Calculated properties

## amorphous form of InGaZnO4, Ga atom (bonded to 4 O; 3.25 Å from the defect) at interstitial H (charge +1; as a hydroxyl; nearest metals Zn at 2.4 Å, Zn at 2.5 Å, Zn at 2.6 Å, In at 2.7 Å and Zn at 2.9 Å)
HSE06 on r2SCAN geometries results
remark: such values missed their lab check; a learned potential made the glass; includes a lasting rearrangement of the glass
quadrupole coupling C_Q of ⁷¹Ga: 16.8 MHz